ωB97M-V//PBE0-D3(BJ) predicts that the gas-phase reaction Zn(acac)2(NH3) → Zn(acac)2 + NH3 (acac: acetylacetonato) (remark: not checked against measurements) has a Gibbs free energy change of the reaction at 298 K and 1 bar of 0.0 kJ/mol and a Gibbs free energy change of the reaction at 500 K and 1 bar of -25 kJ/mol.